Task: estimate the r2SCAN+U result for Lu3NiCo2O9 (P2_12_12_1, No. 19).
Answer: cell volume per atom 10.2 A^3/atom

As measured, CuI (marshite, cubic, F-43m) has a density of 5.68 g/cm³ (specific gravity).
Q: What does vdW-DF-cx give for CuI (Pm)?
A: The density is 6.01 g/cm3 and the energy above the convex hull of competing phases is 58 meV atom⁻¹.

Q: What does HSE06 give for MgHf2O5 (Imm2, No. 44)?
A: The calculated minimum direct energy gap is 5.40 eV, the density is 8.22 g/cm3 and the energy above the convex hull of competing phases is 123 meV atom⁻¹.

Q: What does GGA-PBE give for L21 DyAu2In (remark: 4f moments left out)?
A: The magnetic moment per atom is 0.00 μ_B/atom.